{"compound": "Ba2AuO2Cl", "space_group": "R-3m", "system": "neutral Au vacancy, 42-atom cell, from the pure elements", "method": "MACE-MPA-0 (machine-learned potential)", "E_form [eV]": 0.8}
{"compound": "CrCuAl2", "space_group": "P4/mmm", "system": "neutral Al-on-Cr antisite, 32-atom cell, from the pure elements", "method": "DFT-PBEsol", "E_form [eV]": 1.0}
{"compound": "Fe5Ge", "space_group": "P-3m1", "system": "neutral Ge vacancy, 36-atom cell, Fe-rich", "method": "DFT-PBEsol", "E_form [eV]": 2.3}
{"compound": "CoNiAs", "space_group": "P-62m", "system": "neutral H interstitial defect, 27-atom cell, from the pure elements", "method": "DFT (r2SCAN)", "E_form [eV]": 0.6}
{"compound": "Pt8Ag", "space_group": "I4/mmm", "system": "neutral Pt vacancy (next to 10 Pt), 27-atom cell, Pt-rich", "method": "r²SCAN+D3(BJ)", "remark": "doubtful: it includes the strain energy of another functional's geometry", "E_form [eV]": 1.7}
{"compound": "In3Ga4Sb7", "space_group": "I-4m2", "system": "neutral Sb vacancy (site 3 of 4), 28-atom cell, from the pure elements", "method": "DFT-PBEsol", "E_form [eV]": 2.8}
{"compound": "Cd2OS", "space_group": "Cmc2_1", "system": "neutral S vacancy, 32-atom cell, from the pure elements", "method": "DFT (r2SCAN)", "E_form [eV]": 2.2}
{"compound": "YSc5InN7", "space_group": "Cm", "system": "neutral Y-on-Sc antisite (site 3 of 5), 28-atom cell, from the pure elements", "method": "PET-OMat-S (machine-learned potential)", "E_form [eV]": 0.6}
{"compound": "Ti6C5O", "space_group": "C2/m", "system": "neutral Ti vacancy (site 2 of 2), 36-atom cell, from the pure elements", "method": "DFT (LDA)", "remark": "doubtful: it includes the strain energy of another functional's geometry", "E_form [eV]": 7.4}
{"compound": "ScInAl", "space_group": "P-6m2", "system": "neutral In-on-Al antisite, 36-atom cell, from the pure elements", "method": "DFT (r2SCAN)", "E_form [eV]": 0.2}
{"compound": "Hf3ZrO8", "space_group": "C2/m", "system": "neutral O vacancy (site 3 of 3), 36-atom cell, from the pure elements", "method": "MACE-MPA-0 (machine-learned potential)", "E_form [eV]": 5.7}
{"compound": "LaSc3Zn4", "space_group": "P4/mmm", "system": "neutral La self-interstitial, 32-atom cell, from the pure elements", "method": "DFT-PBEsol", "E_form [eV]": 3.2}
{"compound": "Ga3Al4As7", "space_group": "Cm", "system": "neutral As vacancy (site 6 of 7), 28-atom cell, from the pure elements", "method": "DFT (r2SCAN)", "E_form [eV]": 4.2}
{"compound": "Mg2RhBiO6", "space_group": "R3", "system": "neutral Bi self-interstitial, 40-atom cell, from the pure elements", "method": "mBEEF", "remark": "doubtful: it includes the strain energy of another functional's geometry", "E_form [eV]": 2.5}
{"compound": "Ti5MoCo4", "space_group": "P4/mmm", "system": "neutral Ti vacancy (site 1 of 3), 40-atom cell, from the pure elements", "method": "PET-MAD-S 1.6 (machine-learned potential)", "E_form [eV]": 2.3}
{"compound": "Ag2In3Bi", "space_group": "Fmm2", "system": "neutral Bi-on-In antisite (next to 4 Ag, 3 Bi and 8 In), 36-atom cell, from the pure elements", "method": "DFT (r2SCAN)", "E_form [eV]": 0.4}